compound & space group & system & theory & remark & result \\
\hline
bare Ru(0001) & - & band of the C-H stretch of CH2 bonded to C and two Ru (the higher in wavenumber of 2 such; 2 modes per cell) at the reacting site after the step Et* → CH2=CH2* + H* (earlier: Et is adsorbed alone), 1.0 nm² cell & PBEsol & not checked against measurements; the product may have lower forms & I$_{IR}$ per cell (E ⊥ surface) 0.1 km/mol \\
layered hexagonal (held flat) Zn0.67Mg0.33O with Sr on 16.7% of the cation sites & - & stress-free, one quasi-random Zn24Mg16Sr8O48 cell & HSE06 on r2SCAN+rVV10 geometries & not checked against measurements & E − E$_{wz}$ 79.9 meV per formula unit \\
hydroxylated α-Al$_2$O$_3$(0001) with a bridging OH density of 15.3 nm⁻² & - & band of the C-H stretch of CH2 bonded to two C (the lower in wavenumber of 2 such; one mode per cell) at the reacting site after the step Ru(chd)(CO)3 → Ru(chd)(CO)2* + CO (chd = 1,3-cyclohexadiene), 1.4 nm² per periodic cell & r2SCAN+rVV10 & the product may have lower forms & bond length averaged over the stretching bonds 1.098 angstrom; k$_∥$ (Cartesian, interatomic, along the bond) 28.3 eV/Å² \\
HfF$_4$(100) with one added HfF$_4$ unit & - & reaction Hf* + 4 F* + HNMe2(g) → HfF3(NMe2)(g) + HF(g) at the added Hf atom (originally bonded to 6 F), 1.52 nm² slab cell & rev-vdW-DF2//r2SCAN+rVV10 & r2SCAN+rVV10 missed its lab check on which materials etch & energy of the overall reaction per atom removed 2.44 eV \\
4H-SiC & P63mc & Au on Si's site, 4H polytype, charge -2, spin 1/2, on the hexagonal site of Si, about Cs symmetry, nucleus: Si with 4 C at 1.80 to 1.90 Å, 3.12 Å from the atom with the most spin, mean of 2 alike & PBEsol on HSE06 geometries & the isotropic part lacks core polarization & isotropic hyperfine interaction with the ²⁹Si nucleus -10.1 MHz; b(²⁹Si) (A∥ = a + 2b) -0.77 MHz \\
amorphous ternary oxide containing indium and zinc in a mole ratio of 5 to 1 & - & Zn atom (neighbours O at 1.96, 2.03, 2.12 and 2.34 Å; H at 1.72 Å; nearest metal Zn at 2.85 Å; 1.72 Å from the defect) at an O vacancy holding two H (charge 0; as two H on metals; the missing O was bonded to 2 In and 1 Zn; nearest metals Zn at 1.9 Å, In at 2.2 Å, In at 2.4 Å, Zn at 3.2 Å and In at 3.4 Å) & HSE06 ΔSCF on r2SCAN geometries & not checked against measurements; a learned potential made the glass; the structure isn't a minimum in HSE06 & Zn 2p core-level binding energy shift relative to the Zn average in the defect-free film 0.54 eV \\
cleavage of SiHCl$_3$* into SiHCl$_2$* and Cl* on the (111) face of Ni/Si-terminated NiSi predosed with 1.9 acac per square nanometre & - & 1.54 nm² cell, acac: acetylacetonate & r2SCAN+rVV10//rev-vdW-DF2 & the same calculation in rev-vdW-DF2 missed its lab check on clean surfaces' barriers; the path may rise further; only an estimate, as no saddle converged & barrier height from the adsorbed reactant to the transition state 0.36 eV; reverse barrier referenced to the products adsorbed separately 1.69 eV; saddle-point energy with respect to the gaseous reactant -0.15 eV \\
pristine β-Si$_3$N$_4$(0001) & - & surface Si atom (bonded to 3 N, and to F of the adsorbate; 0.2 Å below the adsorbate-free surface's top heavy atom; one of 3 alike) beside reacted NF3 (split into N (on N) and 3 × F (on Si)), at a coverage of 0.67/nm² & r2SCAN on r2SCAN+rVV10 geometries & the surface is metastable, as it has a lower form; other products may be lower & Si Bader charge (ground state) 3.13 e; Bader charge on Si in the core-hole state, including the charge of the hole 3.18 e; peak-to-peak variation of the initial-state silicon 2p3/2 shift among like atoms 0.35 eV \\
aluminum nitride (AlN) & - & Zn–Zn defect pair (Zn$_\text{Al}$–Zn$_\text{Al}$), ground-state configuration in each charge state & r2SCAN & the spin is unsure; its two charges lie on unlike sites or axes; one charge would lose its carrier to a band; not checked against measurements & ε(+/0) − E$_v$ -0.02 eV; rate of change with pressure of E$_T$ − E$_V$ for the (+1/0) level -1 meV/GPa; pressure coefficient of E$_C$ − ε(+1/0) 44 meV/GPa \\
protolytic elimination of HF from HfH$_3$F + H$_2$ to form HfH$_4$ in the gas phase & - & - & ωB97X-D3(BJ) & - & newly formed Hf–H bond distance in product 1 1.85 angstrom; Mayer bond order between the newly bonded Hf and H atoms in the first product 0.96; Hirshfeld stockholder charge on the first product's hafnium atom 0.76 e; d(H–F) of the new bond in the second product 0.93 angstrom; MBO(H–F) for the new bond in the second product 0.97 \\
gaseous Si(OMe)2(acac) & - & name: (acetylacetonato)dimethoxosilicon & ωB97M-V//ωB97X-D3(BJ) & not checked against measurements & adiabatic electron affinity (rearranged anion) 0.48 eV \\
gaseous ZrCl3(dmae) & - & name: trichloro(2-dimethylaminoethoxo)zirconium & ωB97M-V//ωB97X-D3(BJ) & not checked against measurements & IP_vert 10.40 eV; adiabatic IP (cation undergoes rearrangement) 8.42 eV; EA_vert 0.30 eV; adiabatic EA 0.89 eV; anion VDE 1.37 eV \\
monoclinic ZrO$_2$ & - & Pd dopant on a Zr site, charge -1, spin 1/2, about C1 symmetry, nucleus: Zr with 7 O at 2.00 to 2.32 Å, 3.94 Å from the atom with the most spin & r2SCAN on HSE06 geometries & hardly checked against measurements for such a metal; the isotropic part lacks core polarization; in a test radical the isotropic part was over 25% off the all-electron value & Zr-91 spin-dipolar hyperfine constant A$_{dip}$ (A∥ = A$_{iso}$ + 2A_dip) -1.39 MHz \\
unsupported (001) nanosheet comprising 6 cationic layers of antipolar Pbca-ZrO$_2$ & - & orientation indexed to a 10.1 × 5.3 × 5.1 Å cell, clean slab, 1 substitutional La at Zr sites with 1 interstitial H in each 53 Å² lateral cell, dopants in cation layer 1 from the surface & one-shot HSE06 on r2SCAN+rVV10 orbitals and geometries & not checked against measurements; includes a lasting rearrangement of the host & solution energy E$_{sol}$ referenced to h-La$_2$O$_3$, H$_2$O and m-ZrO$_2$ -2.102 eV per La \\
Ge(100)-p(2×2) (clean, buckled dimers) & - & C atom (bonded to 3 C) of intact adsorbed Ru(EtCp)2, at a coverage of 0.78/nm² & PBEsol ΔSCF on r2SCAN+rVV10 geometries & not checked against measurements; partly dissociated, with a bond stretched by over 18%; less sure, as electrons probably drifted into a level that the hole pulls down & core-level C 1s binding-energy shift (relative to C bonded to 3 C and Ru in gaseous Ru(EtCp)2) -0.76 eV \\
reaction SiH$_3$Cl* → SiH$_3$* + Cl* on Si-terminated TaSi$_2$(10$\bar{1}$2) precovered with 7.9 CH$_3$ per nm² & - & slab cell with a surface area of 1.53 nm² & r2SCAN+rVV10//rev-vdW-DF2 & not checked against measurements; the surface itself rearranges; an adsorbed state may be short-lived; it may split as it lands; the layer has a lower arrangement that the search missed & Δ$_r$E for separately adsorbed species -0.81 eV \\
t-HfO$_2$:Tb (P42/nmc) with 6.25% Tb on the cation sublattice and 1.56% charge-compensating V_O on the O sublattice & - & fully relaxed Hf$_{30}$Tb$_2$O$_{63}$ supercell, one special quasi-random structure & r2SCAN+rVV10 & - & crystallographic density 10.450 g/cc; effective infrared-active mode frequency 162 cm-1 \\
amorphous ternary oxide containing indium and gallium in a mole ratio of 1 to 2 & - & In atom (bonded to 6 O at 2.06 to 2.28 Å), melt-quench model no. 5, without defects & r2SCAN with semicore states & such values missed their lab check, which had only other elements; a learned potential made the glass & C_Q (e²qQ/h) of ¹¹⁵In -203 MHz \\
MoOBr on a tetragonal MoSi$_2$(110) surface terminated by both Mo and Si atoms & - & - & RPBE//rev-vdW-DF2 & the same calculation in rev-vdW-DF2 missed its lab check on binding energies & ΔG$_{ads}$ (harmonic approximation, 200 °C, 10 Pa) -2.64 eV; ΔG$_{ads}$ (harmonic approximation, 300 °C, 10 Pa) -2.35 eV; ΔG$_{ads}$ (harmonic approximation, 400 °C, 10 Pa) -2.05 eV \\
(001)-oriented polar orthorhombic HfO$_2$ (space group Pca2_1) between short-circuited titanium-terminated TiN(111) electrodes & - & 8 cation planes thick, rock-salt TiN strained to fit the film, abrupt single-domain model, polarization counted from cubic fluorite, with 1/2 O removed and 1/2 N added for each outermost cation at its top interface, polarized toward the top interface, planes counted from the interface that the polarization points away from & r2SCAN+rVV10 & not checked against measurements & LDOS at E$_F$ (cation plane 1) 0.26 per eV per cation; LDOS at E$_F$ (cation plane 2) 0.015 per eV per cation; LDOS at E$_F$ (cation plane 3) 0.0022 per eV per cation; LDOS at E$_F$ (cation plane 4) 0.00077 per eV per cation; LDOS at E$_F$ (cation plane 5) 0.0047 per eV per cation; LDOS at E$_F$ (cation plane 6) 0.059 per eV per cation \\
amorphous ternary oxide containing indium and zinc in a mole ratio of 2 to 1 & - & In atom (bonded to 5 O; 3.16 Å from the defect) at interstitial H (charge -1; as H on metal; nearest metals In at 1.8 Å, In at 1.8 Å, In at 3.2 Å, In at 3.5 Å and In at 3.6 Å) & HSE06 on r2SCAN geometries & such values missed their lab check, which had only other elements; a learned potential made the glass; usually not the lowest form at this charge; includes a lasting rearrangement of the glass & C_Q (e²qQ/h) of ¹¹⁵In -226 MHz \\
a-InGaZnO (In:Ga:Zn = 1:4:1) & - & O atom (bonded to 3 Ga at 1.81 to 2.08 Å), melt-quench model no. 4, without defects & LAK on r2SCAN geometries & such values missed their lab check; a learned potential made the glass & ¹⁷O C_Q 4.91 MHz \\
the gas-phase dissociation VEt3(OH) → VEt2(OH) + C2H5 & - & - & r2SCAN-D4//ωB97X-D3(BJ) & not checked against measurements & bond dissociation energy D_0 2.06 eV \\
bare Au(111) & - & ordered monolayer of the sulfonic acid C4H10O3S (R-SO3H → RSO3* + ½ H2, R = butyl), 3.92 molecules per nm², 2 per cell & BEEF-vdW on rev-vdW-DF2 geometries & this kind of calculation missed its lab check; such changes were mostly too negative; without the herringbone reconstruction & work function difference (coated minus uncoated) -0.06 eV \\